We ran r2SCAN on hexagonal BaPtTe(11-20) in P63/mmc, no. 194 (slab thickness = 6.9 Å) and found that its ionization potential (IP) is 3.63 eV.
When the point defect Va_In^{0} in trigonal Hf3Rh2In3 in P31m, no. 157 (48-atom host supercell) is calculated with r2SCAN-L, the DOS near E_F (about ±0.4 eV) is 0.484 states/eV per atom.